Calculations on monoclinic ordered Ba0.5Sr0.5Cd2O3 (C2/m) (same cell size and shape as BaSrCa4O6) with GW (G0W0 from HSE06) yield a calculated band gap of 2.15 eV. With HSEsol, we obtain for hexagonal Cu2Ru3Ba (P6/mmm) a calculated band gap of 0.00 eV. Calculations on trigonal GaZnNi4Hf2 (P-31m) with DFT (PBEsol) yield a calculated band gap of 0.00 eV. Calculations on orthorhombic ordered K0.25Rb0.75LiTe (Pmm2) with PBEsol+D4 yield a calculated band gap of 2.40 eV. With LAK, we obtain for rhombohedral Sn2Ru3Nb2 (R3m) a calculated band gap of 0.39 eV. With PBEsol+DMFT, we obtain for cubic SnCoAu2 (F-43m) a calculated band gap of 0.00 eV. With vdW-DF2, we obtain for cubic PtRuSc2 (Fm-3m) a calculated band gap of 0.00 eV. Calculations on monoclinic SnCr2Ag2S6 (C2/m) (ordered C2/m structure with 33% unlike-atom pairs) with HSE06 hybrid DFT (remark: doubtful: the cells may differ in a second way, such as a distortion that only some of them made, so their differences needn't come from the stated change) yield a calculated band gap of 0.45 eV.